Simulation summary

Q: What does r2SCAN give for Al4PAs3 (I-42m)?
A: The electron effective mass m* is 0.31 m₀.